TaPd₆Sb in P4/mmm
functional: PET-OMAD-S (machine-learned potential)
modulus of rigidity (Hill average): 57.79 GPa
Hill-averaged Young's modulus: 156.9 GPa
C11: 246.2 GPa
C12: 131.8 GPa
C13: 159.9 GPa
C33: 256.6 GPa

MnFeNi₁₀ in C2/m
functional: MEAM (force field)
modulus of rigidity (Hill average): 80.26 GPa
Hill-averaged Young's modulus: 209.8 GPa
isotropic Poisson ratio (VRH): 0.307
longitudinal sound velocity vl (polycrystalline): 5.775 km s⁻¹
S-wave velocity of the polycrystalline material: 3.046 km s⁻¹
ΘD (elastic): 453.7 K

Sc₂CAs in P6₃/mmc
functional: SevenNet-l3i5 (machine-learned potential)
modulus of rigidity (Hill average): 63.37 GPa
Hill-averaged Young's modulus: 160.8 GPa
C11: 186.8 GPa
C12: 81.79 GPa
C13: 78.53 GPa
C33: 189.8 GPa

Zr2PbGeS6Se2 in Cm
functional: PET-OMat-S+D3(BJ) (machine-learned potential)
modulus of rigidity (Hill average): 18.00 GPa
Hill-averaged Young's modulus: 44.35 GPa
maximum phonon frequency at Γ (simulation cell): 510.5 cm-1
isotropic Poisson ratio (VRH): 0.232

MgLaPd₂Si in I-4m2
functional: MACE-MPA-0 (machine-learned potential)
modulus of rigidity (Hill average): 17.37 GPa
Hill-averaged Young's modulus: 48.74 GPa
C11: 100.8 GPa
C12: 73.04 GPa
C13: 76.30 GPa
C33: 98.51 GPa

MgZn₂Se₃ in P-4m2
functional: PET-OMAD-S (machine-learned potential)
modulus of rigidity (Hill average): 21.31 GPa
Hill-averaged Young's modulus: 56.72 GPa
C11: 92.54 GPa
C12: 27.77 GPa
C13: 46.27 GPa
C33: 76.64 GPa

Nb2AuC in P63/mmc
functional: PET-OMat-S (machine-learned potential)
modulus of rigidity (Hill average): 66.80 GPa
Hill-averaged Young's modulus: 177.8 GPa
C11: 262.4 GPa
C12: 107.9 GPa
C13: 143.4 GPa
C33: 265.5 GPa

CsCuClBr in Cmcm
functional: GGA-PBEsol
modulus of rigidity (Hill average): 9.45 GPa
Hill-averaged Young's modulus: 24.88 GPa
isotropic Poisson ratio (VRH): 0.316
longitudinal sound velocity vl (polycrystalline): 2.807 km s⁻¹
S-wave velocity of the polycrystalline material: 1.456 km s⁻¹
ΘD (elastic): 157.9 K

Nb7V in I4/mmm
functional: PET-MAD-S 1.6 (machine-learned potential)
modulus of rigidity (Hill average): 13.92 GPa
Hill-averaged Young's modulus: 40.16 GPa
C11: 136.6 GPa
C12: 120.2 GPa
C13: 96.48 GPa
C33: 157.9 GPa

Pd₉CdIn₂ in P-3m1
functional: PET-MAD-S 1.6 (machine-learned potential)
modulus of rigidity (Hill average): 41.35 GPa
Hill-averaged Young's modulus: 112.8 GPa
maximum phonon frequency at Γ (simulation cell): 196.4 cm-1
Pd₃In–Pd₃Cd mixing energy (Pm-3m endmembers as reference): -1.743 meV per atom
isotropic Poisson ratio (VRH): 0.364
longitudinal sound velocity vl (polycrystalline): 4.142 km s⁻¹

InGaAl₂Sb₄ in P3m1
functional: GGA-PBEsol
modulus of rigidity (Hill average): 25.56 GPa
Hill-averaged Young's modulus: 65.43 GPa
C11: 86.07 GPa
C12: 35.00 GPa
C13: 25.31 GPa
C33: 103.0 GPa

MoRuAl in I4mm
functional: PET-MAD-S 1.6 (machine-learned potential)
modulus of rigidity (Hill average): 100.9 GPa
Hill-averaged Young's modulus: 256.1 GPa
C11: 301.6 GPa
C12: 120.8 GPa
C13: 141.5 GPa
C33: 252.2 GPa

ordered Sn₀.₁₂₅Si₀.₈₇₅C in P-4m2
functional: GGA-PBEsol
modulus of rigidity (Hill average): 165.2 GPa
Hill-averaged Young's modulus: 392.4 GPa
C11: 468.4 GPa
C12: 27.44 GPa
C13: 133.0 GPa

Ca₂CdSeO₆ in R-3
functional: CHGNet 0.3.0+D3(BJ) (machine-learned potential)
modulus of rigidity (Hill average): 36.24 GPa
Hill-averaged Young's modulus: 100.9 GPa
isotropic Poisson ratio (VRH): 0.392
longitudinal sound velocity vl (polycrystalline): 6.389 km s⁻¹
S-wave velocity of the polycrystalline material: 2.694 km s⁻¹
ΘD (elastic): 393.7 K

YSbV₂O₈ in P2
functional: GGA-PBEsol
modulus of rigidity (Hill average): 19.91 GPa
Hill-averaged Young's modulus: 52.86 GPa
isotropic Poisson ratio (VRH): 0.327
longitudinal sound velocity vl (polycrystalline): 4.299 km s⁻¹
S-wave velocity of the polycrystalline material: 2.179 km s⁻¹

TiMg₂ in P6/mmm
functional: HSE06
modulus of rigidity (Hill average): 41.95 GPa
Hill-averaged Young's modulus: 103.1 GPa
C11: 124.4 GPa
C12: 33.51 GPa
C13: 31.73 GPa
C33: 126.3 GPa

SrAuZn₂Ge in I4mm
functional: PET-OMat-S (machine-learned potential)
modulus of rigidity (Hill average): 21.52 GPa
Hill-averaged Young's modulus: 57.59 GPa
C11: 94.46 GPa
C12: 26.10 GPa
C13: 52.46 GPa
C33: 85.28 GPa

Ba₂AgAs in Fm-3m
functional: MACE-MPA-0 (machine-learned potential)
modulus of rigidity (Hill average): 12.88 GPa
Hill-averaged Young's modulus: 33.23 GPa
C11: 47.36 GPa
C12: 15.92 GPa
C44: 11.27 GPa
isotropic Poisson ratio (VRH): 0.290

Hf₂Ti₃NbN₆ in P-3m1
functional: PET-MAD-S 1.6 (machine-learned potential)
modulus of rigidity (Hill average): 137.4 GPa
Hill-averaged Young's modulus: 347.4 GPa
C11: 409.6 GPa
C12: 134.8 GPa
C13: 182.1 GPa
C33: 387.7 GPa

Ni₂AuIn in P4/mmm
functional: PET-OMat-S (machine-learned potential)
modulus of rigidity (Hill average): 55.19 GPa
Hill-averaged Young's modulus: 146.7 GPa
C11: 213.9 GPa
C12: 96.23 GPa
C13: 122.7 GPa
C33: 173.9 GPa

InGaSSe in P6₃mc
functional: vdW-DF
modulus of rigidity (Hill average): 10.50 GPa
Hill-averaged Young's modulus: 27.00 GPa
C11: 60.03 GPa
C12: 17.04 GPa
C13: 8.13 GPa

FrCdCl3 in Pm-3m
functional: PBEsol+D3(BJ)+SOC
modulus of rigidity (Hill average): 18.56 GPa
Hill-averaged Young's modulus: 48.17 GPa
C11: 71.84 GPa
C12: 23.53 GPa
C44: 15.55 GPa

LiScAuIn in F-43m
functional: GGA-PBEsol
modulus of rigidity (Hill average): 53.35 GPa
Hill-averaged Young's modulus: 134.3 GPa
C11: 128.1 GPa
C12: 75.34 GPa
C44: 85.22 GPa

LuWN₃ in R3c
functional: GGA-PBEsol
modulus of rigidity (Hill average): 45.72 GPa
Hill-averaged Young's modulus: 127.1 GPa
C11: 390.1 GPa
C12: 197.3 GPa
C13: 118.7 GPa